Compound	Case	Theory	Remark	log10 of the pre-exponential factor for the reaction from the adsorbed state in s⁻¹ at 250 °C	log10 of the forward rate constant from the adsorbed state (s⁻¹) at 250 °C
clean W(110)	reaction [C4H9S]* + Mo(MeCp)(CO)2(NO) → MeCp* + [C4H9S]Mo(CO)2(NO) (Mo(MeCp)(CO)2(NO) = dicarbonyl(methylcyclopentadienyl)(nitrosyl)molybdenum) at a full inhibitor layer of butanethiol (bound by BuSH → C4H9S* + ½ H2; 6.1 per nm²), cell footprint 1.48 nm², gas pressure set to 10 Pa	transition-state theory on r2SCAN+rVV10	not checked against measurements; a structure isn't fully relaxed; an inhibitor lifts off the surface, over an unknown barrier; from a constrained structure, not a true saddle; includes a rearrangement of the surface; other bonds change too; the top may be a constrained point on the way into the layer; with estimated vibrations	8.9	-36.3
clean Cu(111)	reaction HfCp(NMe2)3 → C11H22HfN3* + H* (by C-H scission; HfCp(NMe2)3 = (cyclopentadienyl)tris(dimethylamido)hafnium) at a full inhibitor layer of butyltrihydroxysilane (bound by Si(nBu)(OH)3 → SiC4H11O3* + ½ H2; 5.4 per nm²), less one molecule per cell,, cell footprint 1.48 nm², gas pressure set to 10 Pa	transition-state theory on r2SCAN+rVV10	not checked against measurements; a surface atom is drawn up, over an unknown barrier; from a constrained structure, not a true saddle; the inhibitors move aside, over an unknown barrier; the reference layer relaxed to a lower form; with estimated vibrations	12.7	-23.9